Computed values

Within HSE06, B on Si's site next to Ga on Si's site in alpha-quartz SiO2 in P3221 (charge -1, spin 1/2, about C1 symmetry, nucleus: Si with 4 O at 1.60 to 1.62 Å, 3.56 Å from the atom with the most spin) (remark: the isotropic part lacks core polarization) is found to have an isotropic ²⁹Si hyperfine coupling a of 2.27 MHz and an axial ²⁹Si hyperfine coupling b (A∥ = a + 2b) of -0.52 MHz.
Within transition-state theory on HSE06-D3(BJ)//r2SCAN+rVV10, SiH2I2 adsorbed on Si(100)-(2×1), with one H on each dimer atom (1.18 nm² cell) (remark: not checked against measurements) is found to have a log10 of the rate constant of molecular desorption in s⁻¹ (150 °C) of 10.8, a log10 of the rate constant of molecular desorption in s⁻¹ (250 °C) of 12.0 and a log10 of the rate constant of molecular desorption in s⁻¹ (350 °C) of 12.8.
Within r2SCAN-D4/SMD//B3LYP-D4, the aqueous oxidation of the Si-Si bond of SiH2-SiH2 in the ring SiH2(SiH2)3 (a cluster model of amorphous silicon) by H2O2 (3 further explicit waters, etchant at 1 mol/L, one-step oxidation) (remark: this method missed its lab check) is found to have a Gibbs energy of the reactant complex relative to the separated reactants (25 °C) of 28.1 kJ/mol, a Gibbs energy of the transition state relative to the separated reactants (2 Si-O bonds form, Si-Si breaks, O-O breaks and 3 H transfers, 25 °C) of 66.6 kJ/mol and a Gibbs energy of the product complex relative to the separated reactants (25 °C) of -497.2 kJ/mol.
Within DD-r2SCAN, interstitial O in monoclinic HfO2 in P21/c (in its lowest form at each charge) (remark: the supercell may bias an open shell's anisotropy; not checked against measurements) is found to have a lowest principal value of the elastic dipole (positive if it expands the crystal) (charge +1, Fermi level at the valence band top) of 0.9 eV, a middle principal value of the elastic dipole (positive if it expands the crystal) (charge +1, Fermi level at the valence band top) of 11.6 eV and a highest principal value of the elastic dipole (positive if it expands the crystal) (charge +1, Fermi level at the valence band top) of 14.1 eV.
Hf-substituted perovskite SrTiO$_3$ (1 Hf on Ti sites per 4 formula units) ((001) film clamped to the lattice of SrMoO3, space group P1, pseudocubic axes a ≤ b) was studied in PBEsol (remark: not checked against measurements; for one orientation of the dopants; omits the quantum motion that keeps real SrTiO3 non-polar; includes local shifts around the defects), where its mean polar displacement of Ti along a equals 0.068 Å, its mean polar displacement of Ti along b equals 0.066 Å and its mean polar displacement of Ti along c equals 0.082 Å.
An ordered monolayer of the carboxylic acid C5H10O2 (R-COOH → RCOO* + ½ H2, R = butyl) on bare Mo(110) surface (4.09 molecules per nm², 2 per cell) was studied in r2SCAN+rVV10 on rev-vdW-DF2 geometries (remark: not checked against measurements; a carboxylate has bent over, and binds through its carbon too), where its reaction energy per molecule (from the uncoated surface and the gas, negative if favourable) equals -2.70 eV.
Within ωB97M-V/SMD//B3LYP-D4 with no outer waters, the ligand-exchange equilibrium [RuO(HO$_2$)(O$_2$)(OH)(H$_2$O)] + H$_2$O$_2$ ⇌ [RuO(HO$_2$)$_2$(O$_2$)(H$_2$O)] + H$_2$O in water (ligand, in any protonation state: peroxide) (remark: not checked against measurements, and ωB97M-V/SMD's mean absolute error on binding constants is 8.1 log units; a ligand is largely a radical, so the oxidation state is only formal) is found to have a log10 of the equilibrium constant at 25 °C of 0.7 and a standard Gibbs energy of reaction at 25 °C of -4.2 kJ/mol.
A nitrogen substitutional on oxygen in β-Ga$_2$O$_3$ (threefold (two tetrahedral Ga neighbors) O site, neutral, 1 unpaired electron, 1e20 defects/cm³, averaged over directions) was studied in HSE06 (partly with r2SCAN force constants) + T-matrix and Boltzmann transport (remark: the same calculation in r2SCAN missed its lab check; leaves out scattering by the defect's spin or reorientation), where its lattice thermal conductivity at 200 K equals 26.7 W/(m K), its lattice thermal conductivity at 400 K equals 11.5 W/(m K) and its lattice thermal conductivity at 600 K equals 7.46 W/(m K).
Within optB88-vdW//rev-vdW-DF2, the reaction CH3NCH2* → CH3NCH* + H* on Al/Co-terminated CoAl(110) (remark: the same calculation in rev-vdW-DF2 missed its lab check) is found to have an activation barrier from the adsorbed reactant of 0.06 eV and an energy of the transition state relative to the gas-phase reactant of -1.82 eV.
Within LAK on r2SCAN geometries, an O atom (bonded to 1 In, 1 Ga and 2 Zn at 1.90 to 2.19 Å) in low-density amorphous InGaZnO$_4$ (5.24 g/cm³) (defect-free, quenched sample 5) (remark: such values missed their lab check; a learned potential made the glass; the sign means little, as η is near 1) is found to have a quadrupole coupling C_Q of ¹⁷O of -2.97 MHz.
Within HSE06-D3(BJ)//r2SCAN+rVV10, the reaction O-H* + AlH3(NEtMe2) → O-AlH2(NEtMe2)* + H2 (first ligand exchange) on hydroxylated α-Al$_2$O$_3$ substrate, (0001) face, bridging OH site density 15.3 nm⁻² (1.37 nm² cell) (remark: not checked against measurements) is found to have an adsorption energy before reaction (negative if bound) of -1.25 eV, a reaction energy (from the separated reactants to the separated products) of -1.34 eV, a reaction energy (from the separated reactants to the separated products, at the best site found) of -1.91 eV, a reaction energy (from the separated reactants to the adsorbed products, before desorption) of -1.46 eV and a desorption energy of the gaseous product of 0.12 eV.
Mo on Al's site at the antiphase boundary on (112) in intermetallic RuAl in #221 (with a shift of 1/2[11-1], after sliding sideways from the ideal structure) was studied in PBEsol on r2SCAN geometries (remark: not checked against measurements; may be too low, as whole planes slid), where its segregation energy (on the site nearest the fault plane, negative if bound) equals 0.020 eV.